rev-vdW-DF2 predicts that CH₂CH(CH₂)NH₂ adsorbed on the Al-terminated NiAl(100) surface has a shortest adsorbate-to-substrate C–Al bond distance of 2.05 Å, a shortest adsorbate-to-substrate N–Al bond distance of 2.01 Å, a C–C bond length in the adsorbate of 1.54 Å and a r(C–N) within the adsorbate of 1.51 Å.
rev-vdW-DF2 gives cyclo[C(CH3)CH2CH2CH2CH2] adsorbed on Al-terminated D023-ZrAl3(110) a shortest adsorbate-to-substrate C–Al bond distance of 2.07 Å and a maximum C–C bond distance in the adsorbate of 1.55 Å.